Computed values

Calculations on gaseous Ru(EtCp)⁻ (triplet, anion of: (ethylcyclopentadienyl)ruthenium) with r2SCAN-D4//ωB97X-D3(BJ) (remark: a ground state's spin is unsure) yield a change in electronic energy from triplet to quintet of 0.02 eV. Calculations on gaseous Fe(allyl)⁺ (triplet, cation of: (allyl)iron) with B2GP-PLYP-D3(BJ)//ωB97X-D3(BJ) (remark: a ground state's spin is unsure) yield a change in electronic energy from triplet to quintet of 0.15 eV.